Simulation summary

With HISS, we obtain for Ru3Co2Ni2 in Cm, #8 a theoretical bandgap of 0.00 eV.

With HSE03, we obtain for Sc4SnGeN in Cmcm a theoretical bandgap of 0.00 eV.

Calculations on a (110)-oriented surface of Cs2In2As2O in C2/m, #12 (12.1 Å film) with DFT (r2SCAN) yield a theoretical bandgap of 1.23 eV.

With hybrid DFT (HSE06), we obtain for a (110)-oriented surface of defect wurtzite HC2N3 (3.9 Å film) a theoretical bandgap of 4.01 eV.

With PBEsol+SOC, we obtain for Fe2CoNi3 in P-3m1, #164 a theoretical bandgap of 0.00 eV.

Calculations on a slab cut parallel to the (100) plane of Tc2P3 (about 10 Å thick) with DFT (LDA) yield a theoretical bandgap of 0.00 eV.

Calculations on the (110) surface of NbN in I41md (5.1 Å film) with hybrid DFT (HSE06) yield a theoretical bandgap of 0.58 eV. As measured, bulk NbN (δ, cubic, Fm-3m) has a band gap of 0 eV (a metal, no gap).

With HSE06+D3, we obtain for TeSe2 in R-3m, #166 a theoretical bandgap of 0.52 eV.

Calculations on a (11-20)-oriented surface of Mg2CuAl in P6_3/mmc, #194 (10.9 Å film) with HSEsol yield a theoretical bandgap of 0.00 eV.

Calculations on SrCu3Ge2 in C2/m, #12 with hybrid DFT (HSE06) yield a theoretical bandgap of 0.00 eV.

With hybrid DFT (HSE06), we obtain for the (101) surface of TaRh in P4/mmm (9.1 Å film) a theoretical bandgap of 0.00 eV. As measured, bulk TaRh (phase not stated) has a band gap of 0 eV (a metal, no gap).

Calculations on VPdTe4 in Cm, #8 with HSE03 yield a theoretical bandgap of 0.00 eV.